1. PbCdTe2 (R-3m): r²SCAN+rVV10 calculated energy separation between the highest filled and lowest empty states 0.000 eV
2. ZrTiSiGe (Pm): PBE density of states N(E) averaged over approximately EF ± 0.4 eV 0.404 states/eV per atom
3. Al5GaN4P2 (P31m, no. 157), lead-for-aluminum substitution (Pb(Al)) (3-fold site), doped with 6.67% lead: PBE (remark: doubtful: the moment doesn't fit the electron count, so bands are partly filled on this k-mesh) M_tot per cell 0.785 μB, largest on-site spin moment 0.102 μB
4. Cu2ScAlO4 (P2/m, no. 10), neutral vacancy on the aluminum sublattice (V(Al)), 32 atoms per supercell: PBEsol mean radial shift ⟨Δr⟩ of the defect's first neighbours (negative if inward) 0.333 Å, largest host-atom relaxation distance 0.390 Å
5. GaAl4P5 (I-4m2), (100) surface, 5.8 Å film: r2SCAN CBM depth below vacuum 5.10 eV
6. BeGeAsP (Pm, no. 6), neutral beryllium on the germanium site (Be(Ge)) (site 2 of 2), 32 atoms per supercell, pure elements as reference: PET-OMat-S (machine-learned potential) formation energy 0.30 eV
7. Al2InB3N6 (P31m): PBEsol calculated band-gap energy 3.08 eV
8. 3C-carborundum (110) surface, slab thickness 13.9 Å, H-passivated: PBE surface energy referenced to the bulk and molecular H2 -0.093 J/m2
9. In2GaNAs2 (100) surface (Imm2, no. 44), slab thickness = 3.9 Å: PBE CBM depth below vacuum 3.80 eV
10. BaCaGe2O6 (P4/mmm): PBEsol atomic volume 11.3 A^3/atom
11. hafnium silicon telluride (100) surface (P4/nmm, no. 129), slab thickness = 5.5 Å: RPBE (remark: doubtful) density of states N(E) averaged over approximately EF ± 0.2 eV 0.448 states/eV per atom
12. Fe3CoPdNi (Amm2), (010) surface, 3.6 Å film: PBEsol surface energy γ 2.45 J/m2